First-principles data

amorphous SiO$_{2}$ with 4.1 OH per 100 Å² of surface, reaction [C4H10O2Si]H* + Ru(EtCp)2 → [C4H10O2Si]Ru(EtCp)* + EtCpH (Ru(EtCp)2 = bis(ethylcyclopentadienyl)ruthenium) at a full inhibitor layer of butyltrihydroxysilane (bound by Si(nBu)(OH)3 + H* → SiC4H11O2* + H2O; 2.8 per nm²), less one molecule per cell,, cell footprint 1.45 nm² by r2SCAN+rVV10 (remark: an unconfirmed saddle; one patch of a glass that a learned potential made; the slab has a lower form) -> Bader charge of the reacting O atom at the transition state -1.45 e, Bader charge of the reacting H atom at the transition state 0.45 e, Bader charge of the reacting Ru atom at the transition state 0.76 e, Bader charge of the reacting C atom at the transition state -0.20 e